* SiH2 adsorbed on the Pt (111) facet: RPBE//rev-vdW-DF2 (remark: the same calculation in rev-vdW-DF2 missed its lab check) energy of formation from SiH4(g) and H2(g) -1.35 eV
* amorphous InGaZnO4 with 6.9 OH groups/nm², surface Zn atom (bonded to 4 O; 1.0 Å below the adsorbate-free surface's top heavy atom; one of 2 alike) beside intact adsorbed SiF4, areal coverage of 0.86 per square nanometer: HSE06 ΔSCF on r2SCAN+rVV10 geometries (remark: its lab check passed, but had no case like this; one small patch, and a learned potential made the glass; the surface is metastable, as it has a lower form; its calibration, in a metal, may not carry over; a bond of the surface opens) zinc 2p3/2 ionisation energy referred to the adsorbate-free surface's vacuum level after calibration against a single measured line 1026.46 eV
* Sn substituting for Ga in free-standing monolayer GaS: r2SCAN+rVV10 (remark: such values missed their lab check) (+/0) charge transition level above the VBM 1.75 eV, (+/0) charge transition level below the CBM 1.06 eV, ε(+1/0) − E_vac -4.75 eV, (0/-) charge transition level above the VBM 2.38 eV, (0/-) charge transition level below the CBM 0.42 eV, ε(0/-1) − E_vac -4.11 eV
* H-transfer step from adsorbed Co(CH2CHCH2) to the Co(0001) surface, Co(CH2CHCH2)* → Co(CH2CHCH)* + H*: rev-vdW-DF2 (remark: this method puts whole depositions too far uphill) reaction energy at infinite separation of the adsorbed species -0.14 eV
* RuAl in Pm-3m, H trapped at a vacancy of Al: r2SCAN+rVV10 on rescaled r2SCAN geometries (remark: not checked against measurements; the lone vacancy reconstructs, with one Ru atom moved from its own site to a site of Al) log10 of the vacancy-to-host-atom ratio at which half of the hydrogen is trapped at 100 °C -8.5, log10 of the vacancy-to-host-atom ratio at which half of the hydrogen is trapped at 400 °C -4.7, log10 of the vacancy-to-host-atom ratio at which half of the hydrogen is trapped at 800 °C -3.0
* gas-phase reaction Al(CH3)3 + cyclo[NHSiH2NHSiH2] → Al(NHSiH2NHSiH2CH3)(CH3)2, second reactant: a molecular model of a silazane ring of two Si; surface modeled: silicon nitride: transition-state theory with Eckart tunneling on ωB97M-V//ωB97X-D3(BJ) (remark: not checked against measurements; a structure keeps a stray imaginary mode; overstated, as the saddle lies below the reactants) decadic logarithm of the fraction of reactive collisions in the infinite-pressure limit at 100 °C -2.8, decadic logarithm of the fraction of reactive collisions in the infinite-pressure limit at 200 °C -3.5, decadic logarithm of the fraction of reactive collisions in the infinite-pressure limit at 300 °C -3.9, decadic logarithm of the fraction of reactive collisions in the infinite-pressure limit at 400 °C -4.2
* zinc-blende GaAs in F-43m, C on Ga's site: DD-RSH-CAM (remark: this method missed its lab check on levels) emission linewidth at room temperature for hole capture by the 0 charge state 0.24 eV
* brookite TiO2 with 1 Al for Ti and 1 Ta for Ti in 16 formula units, lowest arrangement found, stress-free, space group P1: r2SCAN+rVV10 (remark: not checked against measurements; the brookite cell's phonons weren't tested) average bond length d_av of Ti 1.943 angstrom, CN_eff(Ti) 5.8, average bond length d_av of Ta 1.971 angstrom, CN_eff(Ta) 5.9, average bond length d_av of Al 1.911 angstrom, CN_eff(Al) 6
* gas-phase dissociative ionization e⁻ + BH2(SiMe3) → BH2 + SiMe3⁺ + 2 e⁻: B2GP-PLYP-D3(BJ)//ωB97X-D3(BJ) (remark: not checked against measurements) thermodynamic threshold (T = 0 K) 9.78 eV
* Ga2O3 with an amorphous structure, O atom (neighbours Ga at 1.76 Å (which has 4 O), Ga at 1.81 Å (4 O); 2.56 Å from the defect) at an O vacancy holding one H (charge -1; as H on metal; the missing O was bonded to 3 Ga; nearest metals Ga at 1.5 Å, Ga at 1.7 Å, Ga at 2.2 Å, Ga at 2.9 Å and Ga at 3.4 Å): r2SCAN meta-GGA (remark: such values missed their lab check; a learned potential made the glass; metals trap two of the electrons, and in HSE06 such forms are almost never as stable as charge +1; includes a lasting rearrangement of the glass) ¹⁷O QCC (C_Q) -5.42 MHz, η_Q 0.75
* the gas-phase dissociation Ge(OH)(hfac) → Ge(hfac) + OH, hfac: hexafluoroacetylacetonato: ωB97M-V//ωB97X-D3(BJ) (remark: not checked against measurements) bond cleavage energy at 0 K 3.80 eV
* bare Mo(110) slab, inhibitor layer of ethanethiol (bound by EtSH → C2H5S* + ½ H2), 1.54 nm² of surface per supercell: optB88-vdW//r2SCAN+rVV10 (remark: r2SCAN+rVV10 missed its lab check on layers' densities and losses) saturation coverage θ_sat (filled until no sites remain or further molecules gain over 2.0 eV less than the first) 6.5 molecules per nm²
* TiN in Fm-3m, randomly placed Al atoms on Ti sites, 5.8 per 100 lattice sites, or 12% of the Ti sites: DFT (PBEsol) DOS at E_F 0.37 states/(eV atom)
* wurtzite ZnO in P63mc, Cu on Zn's site next to F on O's site, charge +1, spin 1/2, about Cs symmetry, nucleus: Zn with 4 O at 1.96 to 2.01 Å, 3.15 Å from the atom with the most spin, mean of 2 alike: HSE06 hybrid DFT ⁶⁷Zn electric quadrupole coupling e²qQ/h 7.60 MHz, quadrupolar asymmetry parameter η_Q 0.55, Voronoi atomic spin population ρ 0.004 electrons, p contribution to the site's PAW-sphere spin magnetisation 0.001 electrons, N_d↑ − N_d↓ in the atom's PAW sphere 0.003 electrons
* 4H-SiC in P63mc, In on Si's site, 4H polytype, hexagonal (h) Si site, charge -1, no free-carrier scattering, 1e20 defects/cm³, averaged over directions: r2SCAN + T-matrix and Boltzmann transport (remark: this method missed its lab check on dopants that give free carriers) lattice thermal conductivity κ_L at room temperature in the mass-only approximation for defect scattering 172 W m⁻¹ K⁻¹
* amorphous In-Ga-Zn-O (In:Ga:Zn = 1:1:2), O atom (bonded to 1 In, 1 Ga and 1 Zn at 1.83 to 2.12 Å), pristine, quenched model 5: LAK on r2SCAN geometries (remark: such values missed their lab check; a learned potential made the glass) ¹⁷O QCC (C_Q) 5.33 MHz